First-principles data

At the harmonic transition-state theory on optB88-vdW//rev-vdW-DF2 level, the SiH(CH3)3* → SiH(CH3)2* + CH3* step on acac-precovered Ru(0001) (2.5 acac nm⁻²) (1.59 nm² cell, acac: acetylacetonate) (remark: the same calculation in rev-vdW-DF2 missed its lab check on clean surfaces' barriers; the saddle has no imaginary mode on a rigid slab; any barrier to entering the layer is left out; DFT didn't follow the whole path; an earlier saddle may be higher; may be too fast, as any rise to the separated fragments isn't counted) shows a log10 of the reactive sticking probability at 300 °C, assuming no blocking by the layer of -8.3.
According to TASK on r2SCAN+rVV10 geometries, a shorted capacitor of tetragonal (P4mm) BaTiO3 (001) on SrO-ended SrRuO3(001) and under Pt(001) (17 cation planes thick, ending in TiO2, cubic perovskite SrRuO3 and fcc Pt strained to fit the film, abrupt single-domain model, polarized away from the top interface) (remark: not checked against measurements; sensitive to spin; a band edge is near the Fermi level in r2SCAN+rVV10, so carriers may spill into the film) has a through-thickness electric field in the film (positive along P, negative against it) of -0.7 MV/cm.
At the DFT (r2SCAN) level, a Zn atom (bonded to 4 O at 1.88 to 2.11 Å) in amorphous ternary oxide containing gallium and zinc in a mole ratio of 1 to 2 (quenched structure 4, no defects) (remark: such values missed their lab check; a learned potential made the glass) shows a ⁶⁷Zn NQCC (C_Q) of -25.6 MHz and an EFG asymmetry parameter η of 0.73.
According to harmonic transition-state theory on optB88-vdW//rev-vdW-DF2, the dissociation step O2(a) → 2 O(a) over Rh(111) with an adlayer of 9.9 CO per nm² (A = 1.01 nm²) (remark: the same calculation in rev-vdW-DF2 missed its lab check on clean surfaces' barriers) has a log10 of the forward rate coefficient in s⁻¹ at 200 °C of 11.5, a log10 of the forward rate coefficient in s⁻¹ at 300 °C of 11.7, a log10 of the forward rate coefficient in s⁻¹ at 400 °C of 11.9 and a log10 of the site-normalized backward rate constant in s⁻¹ at unit coverages, 300 °C of -8.4.
According to DD-PBE0 on HSE06 geometries, substitutional cobalt on the hafnium site in hafnon (hafnium(IV) silicate) (charge -1, spin 2, about C2v symmetry, nucleus: Co with 6 O at 2.03 to 2.12 Å, part of the defect and with the most spin) (remark: transition-metal guests' couplings missed their lab check; the orbital term is left out, and may be large) has an A_iso(⁵⁹Co) of -174 MHz and a ⁵⁹Co dipolar hyperfine term A_dip (A_∥ = A_iso + 2A_dip) of 47.9 MHz.
According to HISS, an H interstitial defect near the SiO2–GaN(1-100) interface (0.1 Å from interface 1 in a-SiO2, bonded to 1 N for q = +1 and to 1 N for q = -1) (remark: one site in one model; the H stays a proton, with its electrons on the stack's own atoms; its depth differs with its charge; the same calculation in HSE06 missed its lab check) has an effective electron correlation energy, U_eff, of the defect in charge state 0 of 0.18 eV.
At the hybrid DFT (HSE06) level, substitutional zinc on the aluminum site neighboring substitutional calcium on the aluminum site in alpha-aluminum(III) oxide (R-3c) (spin-1/2 center with charge -1 and roughly C1 symmetry) shows a total spin population on the Al atoms of -0.01 electrons, a total spin population on the Ca atoms of 0.01 electrons, a total spin population on the O atoms of 0.99 electrons and a total spin population on the Zn atoms of 0.01 electrons.
According to DD-r2SCAN, interstitial fluorine neighboring substitutional tin on the indium site in bixbyite diindium trioxide (Ia-3) (global-minimum configuration found for each charge state) (remark: not checked against measurements) has a lowest eigenvalue of the elastic dipole tensor in charge state 0 (positive for lattice expansion) of 0.3 eV, an intermediate eigenvalue of the elastic dipole tensor in charge state 0 (positive for lattice expansion) of 5.4 eV and a largest principal value of the elastic dipole tensor in charge state 0 (positive for lattice expansion) of 7.0 eV.
At the PBEsol at r2SCAN's lattice level, substitutional antimony on the silicon site neighboring substitutional boron on the germanium site in zinc-blende Si0.5Ge0.5 (F-43m) (C_3v configuration, 0 charge state, in the ordered alloy) shows an average B–Si bond length (3 bonds of the defect B, 64-site supercell, single k-point) of 2.073 angstrom.
At the RPBE//r2SCAN+rVV10 level, the etch step (*N)2(*NH)Zr(NH2) + HF(g) + H2O(g) → (*N)2(*NH)ZrF + H2O(g) + NH3(g) (HF replacing NH2, with H2O as the proton's relay; Zr in place of the reacting Si atom; the site also has a dative bond to *NH) on β-Si3N4(0001) with 6.0 NH2 and 6.0 NH per nm² (1.50 nm² cell) (remark: r2SCAN+rVV10 missed its lab check on barriers; a barrierless path may exist; a higher saddle may lie on the way; the saddle covers only a later part of the step; the saddle may be that of another motion) shows an E_act (from an intermediate) of 0.10 eV, a relative TS energy (separated reactants = 0) of -1.60 eV and an effective barrier (largest energy rise from an earlier to a later state along the pathway, including desorption) of 0.39 eV.
According to hybrid DFT (HSE06), CH_Se in free-standing monolayer 1T-SnSe2 (remark: the defect holds the carrier little better than the perfect sheet does; such values missed their lab check) has a (+2/+1) charge transition level above the VBM of -0.22 eV, a (+2/+1) charge transition level below the CBM of 1.74 eV and a (+2/+1) charge transition level relative to the vacuum level of -6.80 eV.
At the HSE06 on r2SCAN geometries level, an O atom (bonded to 3 In and 1 Zn; 3.19 Å from the defect) at an O vacancy holding one H (charge +1; as H on metal; the missing O was bonded to 3 In; nearest metals In at 2.1 Å, In at 2.3 Å, In at 2.4 Å, Zn at 3.1 Å and In at 3.8 Å) in amorphous ternary oxide containing indium and zinc in a mole ratio of 5 to 1 (remark: such values missed their lab check; a learned potential made the glass; the sign means little, as η is near 1) shows a ¹⁷O quadrupole coupling C_Q (eQV_zz/h) of -1.20 MHz.
According to r2SCAN+rVV10, a bilayer of GaSe-type Ga2SeTe (Se-Ga-Ga-Te from the bottom) on ZrSe2 sliding from AbC AccA to AbC BaaB stacking (stacking notation starts at the bottom, capitals mark anions, common in-plane lattice imposed on the layers) (remark: not checked against measurements) has an in-plane lattice constant of 3.854 angstrom, an isotropic in-plane strain imposed on the ZrSe2 layer of 1.65 %, a biaxial strain of the GaSe-type Ga2SeTe (Se-Ga-Ga-Te from the bottom) layer of -1.54 %, a magnitude of the electrostatic potential step across a lone GaSe-type Ga2SeTe layer on this lattice of 0.336 V, a shift in the vacuum electrostatic potential step, Δ(V_above − V_below) of -73.8 mV and a switchable 2D polarisation (half the magnitude of the change in vertical dipole per unit area) of 0.327 pC/m.
At the RPBE on r2SCAN geometries level, substitutional cadmium on the rhodium site in cubic RhAl (rhodium aluminide) (Pm-3m) (element-rich limits at μ_i = μ_i(pure element) or where a vacancy formation energy reaches zero, other compounds neglected) (remark: not checked against measurements; may not be converged with the cell's size) shows a heat of solution of bulk cadmium at the Rh-rich limit of 3.50 eV and a heat of solution of bulk cadmium at the Al-rich limit of 1.92 eV.
At the DD-PBE0 on HSE06 geometries level, substitutional iridium on the zirconium site in monoclinic zirconium(IV) oxide (charge -2, spin 1/2, about C1 symmetry, nucleus: Zr with 7 O at 2.03 to 2.29 Å, 3.81 Å from the atom with the most spin) (remark: this charge is never the stable one) shows a N↑ − N↓ in the atom's Voronoi cell of 0.005 electrons.
According to harmonic transition-state theory on rev-vdW-DF2, the reaction Ru(C6H6)(chd)* → Ru(cyclo[CH2CHCHCHCHCH])(C6H6)* + H* on Al-terminated RuAl(100) precovered with 1.2 chd per nm² (1.61 nm² cell, chd: 1,3-cyclohexadiene) (remark: this method missed its lab check on clean surfaces' barriers; may be too fast, as any rise to the separated fragments isn't counted) has a log10 of the forward rate coefficient in s⁻¹ at 200 °C of -0.4, a log10 of the forward rate coefficient in s⁻¹ at 300 °C of 1.8, a log10 of the forward rate coefficient in s⁻¹ at 400 °C of 3.4 and a log10 of the reactive sticking probability at 300 °C, assuming no blocking by the layer of -9.0.
At the r2SCAN ΔSCF level, substitutional tellurium on the arsenic site neighboring substitutional silicon on the aluminum site in B3 aluminium arsenide (charge 0, atom: Si with 3 As at 2.41 Å and 3 Al at 2.93 to 2.94 Å, part of the defect) (remark: such values missed their lab check; one k-point can split like atoms by about 0.3 eV; the frozen core may make Si's shifts 10 to 20% too large) shows a Si 2p initial-state CLS vs. Si_Al (q = +1) of -1.57 eV.
According to DFT (r2SCAN), Ge-doped MgZnO2 (Pmc2₁), 6.25% Ge_Mg, 1.3×10²¹ cm⁻³ (atomically ordered alloy, neutral dopants on a regular lattice, r2SCAN cell of the dopant-free crystal, SOC off) (remark: not checked against measurements; one dopant per cell can't show mixed charge states) has a number of free carriers each dopant contributes to the host bands of 0.00.
According to r2SCAN+rVV10//rev-vdW-DF2, solid Al2(C17H32N3)2(OMe)2(Me)2 (C17H32N3 has SMILES CCN(CC)C(=NC1CCCCC1)[N-]C1CCCCC1) (molecular crystal, space group C2/c, 2 formula units per primitive cell) (remark: the same calculation in rev-vdW-DF2 missed its lab check on differences between like compounds; melting and decomposition are ignored) has a decimal logarithm of the saturated vapour pressure in Pa at 25 °C of -12.5, a decimal logarithm of the saturated vapour pressure in Pa at 200 °C of -0.4, a decimal logarithm of the saturated vapour pressure in Pa at 250 °C of 1.6, a decimal logarithm of the saturated vapour pressure in Pa at 300 °C of 3.2 and a T_subl at p_sat = 1 Torr of 540 K.
According to DFT (r2SCAN), InAlP2 (P-4m2) with Si on 12.5% of the Al sites (1.4×10²¹ cm⁻³) (ordered alloy, periodic array of neutral dopants, at the undoped r2SCAN lattice, no spin-orbit coupling) (remark: the same calculation in HSE06 missed its lab check) has a calculated dopant-induced band-gap change ΔE_g between host-derived band edges of -0.039 eV.
According to r2SCAN+rVV10, the Ru/o-Hf0.5Zr0.5O2/Ru stack in short circuit ((111)-oriented Pca2_1 film, (0001)-oriented metal) (6 cation planes, ordered alloy film, hcp Ru strained in-plane to the film, monodomain with abrupt interfaces, P from cubic fluorite, top electrode's first atomic layer swapped entirely for Ta, up-polarized (toward the top interface)) (remark: not checked against measurements; the film became distorted at an interface) has a through-thickness electric field in the film (positive along P, negative against it) of -3.7 MV/cm.
According to HISS, an O vacancy with extra NH, near the a-SiO2/a-InGaZnO4 interface (1.3 Å into the a-InGaZnO4 from interface 1) (remark: one site in one model; a metastable level in HSE06; the passivant doesn't stay bonded at the defect; the defect moves or rebonds away from this site; an unsure charge correction; the same calculation in HSE06 missed its lab check) has a (+6/+5) charge transition level above the VBM of amorphous InGaZnO4 of 1.94 eV.
At the DFT (LDA) level, a bilayer of GaSe-type Ga2SSe (Se-Ga-Ga-S from the bottom) on GaSe-type Ga2SSe (S-Ga-Ga-Se from the bottom) sliding from AbbA BaaB to AbbA CbbC stacking (anion positions in capital letters, lowest atomic plane first) (remark: not checked against measurements; the LDA lacks long-range dispersion) shows an interlayer binding energy (in AbbA BaaB stacking) of 8.94 meV/Å².
According to LAK on r2SCAN geometries, a Zn atom (bonded to 3 O and 1 H; to 4 O without the defect; 1.69 Å from the defect) at interstitial H (charge -1; as H on metal; nearest metals Ga at 1.7 Å, Zn at 1.7 Å, Ga at 2.5 Å, In at 3.5 Å and In at 3.6 Å) in amorphous indium gallium zinc oxide with an atomic ratio of In:Ga:Zn = 2:3:1 (remark: such values missed their lab check; a learned potential made the glass; usually not the lowest form at this charge; includes a lasting rearrangement of the glass) has a ⁶⁷Zn NQCC (C_Q) of -17.0 MHz.
At the PBE0-D3(BJ)//ωB97X-D3(BJ) level, the gas-phase protolysis TaH2Cp2(OH) + H2O → TaHCp2(OH)2 + H2 (remark: the same calculation in ωB97M-V missed its lab check on transition metals' reaction enthalpies) shows a heat of reaction ΔH at 298 K of -39.2 kJ/mol.
According to ωB97X-D3(BJ), the product complex of the gas-phase protolysis Sc(Me-amd)3 + CH3OH → Sc(Me-amd)2(CH3O) + HMe-amd (singlet; HMe-amd: N,N'-dimethylacetamidine, Me-amd: N,N'-dimethylacetamidinate) has a H–N distance (bond formed in the reaction) of 1.04 angstrom and a MBO of the H–N bond that forms in the reaction of 0.87.
At the HSE06-D3(BJ)//r2SCAN+rVV10 level, the reaction AlCl* + F* + HCl(g) → AlCl2* + HF(g) at a top Al atom (originally bonded to 6 F) on α-AlF3(01-12) at the hexacoordinated surface site (cell area 1.92 nm²) (remark: not checked against measurements; a state may be metastable) shows a reaction energy ΔE for taking up the ligand of 0.81 eV.
At the r2SCAN+rVV10 level, hydrogen diffusion in the Ir lattice (remark: the same calculation in r2SCAN missed its lab check) shows an E_a (diffusion, incl. any defect formation) of 0.33 eV.
According to DFT (r2SCAN), a Zn atom (bonded to 3 O; to 4 O without the defect; 1.47 Å from the defect) at an O vacancy (charge 0; the missing O was bonded to 2 In and 2 Zn; nearest metals Zn at 1.5 Å, In at 1.9 Å, In at 2.0 Å, Zn at 2.9 Å and Zn at 3.5 Å) in amorphous indium gallium zinc oxide with an atomic ratio of In:Ga:Zn = 5:1:3 (remark: such values missed their lab check; a learned potential made the glass; the structure isn't a minimum in HSE06) has a ⁶⁷Zn NQCC (C_Q) of -13.9 MHz and an EFG asymmetry parameter η of 0.35.
At the ωB97M-V/SMD//B3LYP-D4 level, aqueous Ge-Si scission with OH⁻ as the etching species (GeH2(SiH3)-SiH3 cluster for SiGe) (with 2 extra water molecules treated explicitly, 1 mol L⁻¹ etchant, direct pathway involving no adduct) (remark: this method missed its lab check) shows an electronic energy of the pre-reaction complex with respect to the separated reactants of -19.2 kJ/mol, a first transition-state electronic energy relative to the reactant asymptote (Ge–O formation, Ge–Si scission) of 51.5 kJ/mol, an electronic energy of the reaction intermediate (bond broken, new group bound to the centre) relative to the isolated reactants of 40.2 kJ/mol, a relative electronic energy of TS2 (H transfer, separated reactants as zero) of 72.1 kJ/mol and a relative electronic energy of the product complex (separated reactants set to zero) of -18.0 kJ/mol.
At the r2SCAN+rVV10 level, a surface O atom (bonded to 2 H and Al; donating an H bond to Cl, donating an H bond to O; level with the adsorbate-free surface's top heavy atom) beside intact adsorbed ZrCl4 on AlN(0001) with 75% OH and 25% H2O on the top-layer Al sites (coverage = 1.00/nm2) (remark: the slab has an unscreened polarization field; the surface is metastable, as it has a lower form; partly dissociated, with a bond stretched by over 18%; a bond of the surface opens) shows a smallest bonded O–H distance of 0.99 angstrom, a maximum O–H bond length of 1.03 angstrom, an O–Al bond length of 1.83 angstrom, a H···A contact length of the donated hydrogen bond (A = O) of 1.53 angstrom and a H···A contact length of the donated hydrogen bond (A = Cl) of 2.07 angstrom.
At the G₀W₀@r2SCAN + r2SCAN relaxation energies level, substitutional bismuth on the magnesium site in rutile magnesium difluoride (remark: spin-orbit coupling matters here, and is left out; the host's gap may be too narrow; not converged with the cell's size; not checked against measurements) shows a (+1/0) charge transition level above the VBM of 8.59 eV, a (0/−1) charge transition level above the VBM of 10.05 eV and a (−1/−2) charge transition level above the VBM of 10.65 eV.